crystal, space group, method, bulk modulus B0 [GPa]
monoclinic GeSbSe, C2/m, MACE-MPA-0+D3(BJ) (machine-learned potential), 33